NbIrBa2O6 [Fm-3m] by DFT-r2SCAN -> electron density of states mass 3.8 m_e, effective density of conduction states at 300 K 1.8e+20 per cm³, distance to the next conduction band 0.00 eV, hole mass 1.9 m_e, hole density of states mass 11 m_e, effective density of valence states at 300 K 9.1e+20 per cm³
Rb3Sc3US8 [R-3m] by r2SCAN+rVV10 -> electron density of states mass 7.8 m_e, effective density of conduction states at 300 K 5.5e+20 per cm³, distance to the next conduction band of its spin 0.17 eV, hole mass 17 m_e, hole density of states mass 9.9 m_e, effective density of valence states at 300 K 7.8e+20 per cm³
PaInI6 [C2/m] by r2SCAN+rVV10 -> electron density of states mass 30 m_e, effective density of conduction states at 300 K 4.1e+21 per cm³, distance to the next conduction band 0.08 eV, hole mass 0.82 m_e, hole mass within layers 0.57 m_e, hole density of states mass 1.9 m_e
SrBi2B4O10 [P-1] by DFT-r2SCAN -> electron density of states mass 5.2 m_e, effective density of conduction states at 300 K 2.9e+20 per cm³, distance to the next conduction band 0.08 eV, hole mass 3.7 m_e, hole density of states mass 7.0 m_e, effective density of valence states at 300 K 4.7e+20 per cm³
Bi2Ir2TiZr [Pm] by DFT-r2SCAN -> electron density of states mass 0.15 m_e, effective density of conduction states at 300 K 1.5e+18 per cm³, distance to the next conduction band 0.42 eV, hole mass 0.73 m_e, hole density of states mass 2.1 m_e, effective density of valence states at 300 K 7.5e+19 per cm³
cobalt sulfarsenide [P2_13] by DFT-r2SCAN -> electron density of states mass 7.0 m_e, effective density of conduction states at 300 K 4.6e+20 per cm³, distance to the next conduction band 0.00 eV, hole mass 0.57 m_e, hole density of states mass 2.9 m_e, effective density of valence states at 300 K 1.3e+20 per cm³
germanium nitride [I-43d] by DFT-r2SCAN -> electron density of states mass 0.23 m_e, effective density of conduction states at 300 K 2.7e+18 per cm³, distance to the next conduction band 1.19 eV, hole mass 1.9 m_e, hole density of states mass 23 m_e, effective density of valence states at 300 K 2.8e+21 per cm³
CuYSe2 [Pnma] by DFT-r2SCAN -> electron density of states mass 2.1 m_e, effective density of conduction states at 300 K 7.9e+19 per cm³, distance to the next conduction band 0.00 eV, hole mass 0.89 m_e, hole density of states mass 0.90 m_e, effective density of valence states at 300 K 2.2e+19 per cm³